First-principles data

Within r2SCAN on r2SCAN+rVV10 geometries, a surface Ru atom (bonded to H, O and 9 Ru; 1.1 Å below the adsorbate-free surface's top heavy atom; one of 3 alike) beside reacted HCl (split into Cl (on Ru) and H (on Ru)) on Ru(0001)-(2×2) with 0.25 ML of O in hcp sites (surface coverage 0.99 nm⁻²) (remark: other products may be lower) is found to have a Bader charge of Ru (ground state) of 0.30 e and a Bader charge of Ru (with the core hole, counting its charge) of -0.03 e.